Computed values

Calculations on gaseous GeMe3(OMe) (name: methoxytrimethylgermane) with binary-encounter-Bethe (BEB) theory on G0W0 levels//ωB97X-D3(BJ) (remark: not checked against measurements) yield a total electron-impact ionization cross section at 70 eV of 18.0 Å², a total electron-impact ionization cross section at 100 eV of 17.4 Å², a total electron-impact ionization cross section at 200 eV of 13.7 Å², a total electron-impact ionization cross section at 500 eV of 8.00 Å² and a total electron-impact ionization cross section at 1000 eV of 4.83 Å².
With binary-encounter-Bethe (BEB) theory on G0W0 levels//ωB97X-D3(BJ), we obtain for gaseous SiPhCl3 (name: trichloro(phenyl)silane) (remark: not checked against measurements) a total electron-impact ionization cross section at 70 eV of 26.3 Å², a total electron-impact ionization cross section at 100 eV of 25.3 Å², a total electron-impact ionization cross section at 200 eV of 19.6 Å², a total electron-impact ionization cross section at 500 eV of 11.3 Å² and a total electron-impact ionization cross section at 1000 eV of 6.80 Å².
Calculations on gaseous Zr(NMe2)(OH)3 (name: (dimethylamido)trihydroxozirconium) with binary-encounter-Bethe (BEB) theory on G0W0 levels//ωB97X-D3(BJ) (remark: not checked against measurements) yield a total electron-impact ionization cross section at 70 eV of 19.8 Å², a total electron-impact ionization cross section at 100 eV of 19.6 Å², a total electron-impact ionization cross section at 200 eV of 16.0 Å², a total electron-impact ionization cross section at 500 eV of 9.65 Å² and a total electron-impact ionization cross section at 1000 eV of 5.91 Å².
Calculations on gaseous FeS2 (name: iron disulfide) with binary-encounter-Bethe (BEB) theory on G0W0 levels//ωB97X-D3(BJ) (remark: not checked against measurements; a ground state's spin is unsure; spin-contaminated) yield a total electron-impact ionization cross section at 70 eV of 11.3 Å², a total electron-impact ionization cross section at 100 eV of 10.8 Å², a total electron-impact ionization cross section at 200 eV of 8.55 Å², a total electron-impact ionization cross section at 500 eV of 5.11 Å² and a total electron-impact ionization cross section at 1000 eV of 3.14 Å².